Calculated properties

magnesium-doped HfO2 in the polar Pca2_1 phase, Mg on 3.12% of cation sites with compensating V_O on 1.56% of O sites, (111) thin film, in-plane biaxial strain -1%, one Hf31MgO63 quasirandom supercell, homogeneous ferroelectric switching with the path passing through the tetragonal polymorph / HSE06 on r2SCAN+rVV10 geometries / computed band gap (at the transition state): 5.8 eV
NH3(ads) → NH2(ads) + H(ads) on IrAl(110) with mixed Al/Ir termination / harmonic transition-state theory on r2SCAN+rVV10//rev-vdW-DF2 (remark: the same calculation in rev-vdW-DF2 missed its lab check on barriers) / log10 of the forward rate constant in s⁻¹ (200 °C): 1.4 / log10 of the forward rate constant in s⁻¹ (300 °C): 3.3 / log10 of the forward rate constant in s⁻¹ (400 °C): 4.7 / log10 of the backward rate constant in s⁻¹ (300 °C, per site at unit coverages): 0.7 / log10 of the reaction probability per collision from the gas (300 °C): -3.2
the gas-phase dissociation InF2(OH)⁺ → InF(OH) + F⁺ / ωB97M-V//ωB97X-D3(BJ) (remark: not checked against measurements) / dissociation energy at 0 K: 10.74 eV
the gas-phase dissociation IrOBr2 → IrBr2 + O / PBE0-D3(BJ)//ωB97X-D3(BJ) (remark: not checked against measurements) / bond dissociation energy at 0 K: 4.27 eV
hydroxylated monoclinic HfO2(-111), with 2.3 terminal OH and 2.3 bridging OH per nm², O atom (in C8H8O2Ru; bonded to C, and to Hf of the surface) of the adsorbed product of the step Ru(chd)(CO)3 → Ru(chd)(CO)2* + CO (chd = 1,3-cyclohexadiene), coverage 0.76 per nm² / PBEsol ΔSCF on r2SCAN+rVV10 geometries (remark: not checked against measurements; the product may have lower forms) / core-level O 1s binding-energy shift (relative to O bonded to C in gaseous Ru(chd)(CO)3): -1.21 eV
perovskite CdHfO3, stress-free, space group R3c, pseudocubic axes a ≤ b ≤ c, single domain at 0 K and fixed strain / LDA (remark: not checked against measurements) / lowest principal static permittivity: 21.1 / middle principal static permittivity: 21.1 / highest principal static permittivity: 28.8
amorphous ternary oxide containing indium and zinc in a mole ratio of 1 to 3, O atom (bonded to 1 In and 3 Zn; 2.92 Å from the defect) at an O vacancy holding two H (charge +2; as one H on metal and a hydroxyl; the missing O was bonded to 3 In and 1 Zn; nearest metals Zn at 2.1 Å, In at 2.1 Å, In at 2.2 Å, In at 2.7 Å and Zn at 2.8 Å) / LAK on r2SCAN geometries (remark: such values missed their lab check; a learned potential made the glass) / quadrupole coupling C_Q of ¹⁷O: 2.42 MHz
O-adsorbed Ru(0001) (θ = 11.9 O/nm², initially adsorbate-free surface), 0.76 nm² surface cell / r2SCAN+rVV10 / number of broken back bonds in the cell: 0.0
gas-phase formation of HfClF3 and HF from HfF4 and HCl by protonolysis / transition-state theory with Eckart tunneling on PBE0-D3(BJ)//ωB97X-D3(BJ) (remark: the same calculation in ωB97M-V missed its lab check on rates) / log10 of the rate constant in cm³ molecule⁻¹ s⁻¹ (100 °C, high-pressure limit): -13.8 / log10 of the rate constant in cm³ molecule⁻¹ s⁻¹ (200 °C, high-pressure limit): -13.5 / log10 of the rate constant in cm³ molecule⁻¹ s⁻¹ (300 °C, high-pressure limit): -13.3 / log10 of the rate constant in cm³ molecule⁻¹ s⁻¹ (400 °C, high-pressure limit): -13.2
CH3CH* + O* → CH2CH* + OH* step on the (211) surface of Ir / harmonic transition-state theory on rev-vdW-DF2 (remark: this method missed its lab check on barriers) / log10 of the forward rate constant in s⁻¹ (200 °C, per site at unit coverages): -3.5 / log10 of the forward rate constant in s⁻¹ (300 °C, per site at unit coverages): -0.7 / log10 of the forward rate constant in s⁻¹ (400 °C, per site at unit coverages): 1.3 / log10 of the backward rate constant in s⁻¹ (300 °C, per site at unit coverages): -2.5
β-Si3N4(0001) with NH2 at 6.0 × 10¹⁴ cm⁻² and NH at 6.0 × 10¹⁴ cm⁻², reaction N-SiH3* + NH2 → N-SiH2* + NH3 (hydrogen abstraction by a radical; following N-H* + SiH3(NiPr2) → N-SiH3* + HNiPr2; the grafted Si is bonded to one NH of the surface), 1.50 nm² supercell / HSE06-D3(BJ)//r2SCAN+rVV10 (remark: not checked against measurements) / activation barrier (from the adsorbed state): 0.03 eV / transition-state energy (relative to the separated reactants): -0.10 eV / reverse barrier (from the adsorbed products): 1.06 eV / overall barrier (largest rise from any state to a later one, desorption included): 0.20 eV
bare W(110), reaction HfCl4 → HfCl3* + Cl* at a full inhibitor layer of methanesulfonic acid (bound by MeSO3H → CH3SO3* + ½ H2; 6.1 per nm²), 1.48 nm² cell / rev-vdW-DF2//r2SCAN+rVV10 (remark: not checked against measurements; a product has no bond to the surface, and might desorb; includes a rearrangement of the surface; the inhibitors move aside, over an unknown barrier) / reaction energy (from the separated reactants to the adsorbed products): -1.22 eV
gaseous SiF4(NMe3), name: tetrafluoro(trimethylamine)silicon / ωB97M-V//ωB97X-D3(BJ) / N 2p share of the orbital emptied by vertical ionization: 50 % / H 1s share of the orbital emptied by vertical ionization: 18 % / F 2p share of the orbital emptied by vertical ionization: 14 % / C 2p share of the orbital emptied by vertical ionization: 10 % / root-mean-square radius of the orbital emptied by vertical ionization: 1.7 Å
Ti in place of one Ni atom 0.7 Å below the Si-terminated NiSi2(111) surface / r2SCAN+rVV10 on rescaled rev-vdW-DF2 geometries (remark: the same calculation in rev-vdW-DF2 missed its lab check on pure metals; reference state: a whole plane shifted sideways, so it may depend on the slab's size) / segregation energy (from the like site 3.8 Å deep, negative if this site is favored): -1.04 eV
(100) surface of β-ZrF4, reaction Zr* + 4 F* + 3 iPrOH(g) → Zr vacancy + ZrF(OiPr)3(g) + 3 HF(g) at a top Zr atom (originally bonded to 6 F), 1.54 nm² surface cell / rev-vdW-DF2//r2SCAN+rVV10 (remark: r2SCAN+rVV10 missed its lab check on which materials etch) / overall reaction energy per atom removed: 3.73 eV
an isolated pair of neutral Ar and Pd atoms, lowest electronic state found, relative to the separate atoms / scalar-relativistic r2SCAN (remark: not checked against measurements) / interaction energy (0.6 Å apart): 860.9 eV / interaction energy (0.7 Å apart): 517.6 eV / interaction energy (0.8 Å apart): 305.1 eV / interaction energy (0.9 Å apart): 183.1 eV / interaction energy (1 Å apart): 113.4 eV / interaction energy (1.1 Å apart): 72.22 eV
amorphous Al2O3 surface with an F coverage of 7.2 nm⁻², ligand transfer F* + SiHCl(CH3)2 → H* + SiFCl(CH3)2, which hands H to a top Al atom (originally bonded to 2 O and 2 F), 1.11 nm² surface cell / r2SCAN+rVV10 (remark: one patch of a glass that a learned potential made; the surface is metastable, as it has a lower form) / Bader charge of the reacting Al atom at the transition state: 2.59 e / Bader charge of the reacting F atom at the transition state: -0.89 e / Bader charge of the reacting Si atom at the transition state: 2.95 e / Bader charge of the reacting H atom at the transition state: -0.77 e
MoC (No. 187), solute Cu atoms, chemical-potential range limited by precipitation of the pure elements or by vacancies forming spontaneously, without other compounds as competing phases / optB86b-vdW on r2SCAN geometries (remark: not checked against measurements) / equilibrium activation energy of diffusion as an interstitial, from its most stable site (Mo-rich): 4.35 eV / equilibrium activation energy of diffusion as an interstitial, from its most stable site (C-rich): 4.80 eV
monoclinic β-Ga2O3 (C2/m) with 4.17% of the Ga atoms replaced by W (1.6×10²¹ cm⁻³), periodic supercell, dopant charge state q = 0, site next to 6 O, undoped r2SCAN cell parameters, site point group m, SOC not included / TASK on r2SCAN geometries (remark: not checked against measurements) / computed band gap of the undoped host: 4.058 eV
I⁻ + PH2 dissociation channel of isolated PH2I⁻ / ωB97M-V//ωB97X-D3(BJ) (remark: not checked against measurements) / dissociation energy at 0 K: 0.35 eV
gas-phase dissociation GaMe2(OSiH3) → GaMe2 + SiH3O / PBE0-D3(BJ)//ωB97X-D3(BJ) (remark: not checked against measurements) / bond dissociation energy at 0 K: 4.73 eV
abstraction reaction WF6 + SiCl3 → WF5 + SiCl3F in the gas phase / ωB97X-D3(BJ) / activation entropy at 298 K and 1 bar (from separated reactants, doublet path): -145.5 J/(mol K) / zero-point contribution to the activation enthalpy (from separated reactants, doublet path): -0.7 kJ/mol
wurtzite AlN with silicon substituted on 6.25% of cation sites and a compensating cation-vacancy concentration of 2.08% of cation sites, (0001) layer biaxially strained by -1%, one Al44Si3N48 quasirandom cell, no configurational averaging / r2SCAN+rVV10 (remark: this method missed its lab check) / electromechanical coupling kt²: 5.2 %
gaseous Co(CO)(NO), name: carbonyl(nitrosyl)cobalt / binary-encounter-Bethe (BEB) theory on Hartree-Fock orbitals with an ωB97M-V threshold (remark: not checked against measurements; its ionization threshold is unsure; Hartree-Fock's electronic state may differ from DFT's; spin-contaminated) / total electron-impact ionization cross section at 50 eV: 6.79 Å² / total electron-impact ionization cross section at 70 eV: 7.73 Å² / total electron-impact ionization cross section at 100 eV: 8.09 Å² / total electron-impact ionization cross section at 200 eV: 7.31 Å² / total electron-impact ionization cross section at 500 eV: 4.84 Å² / total electron-impact ionization cross section at 1000 eV: 3.10 Å²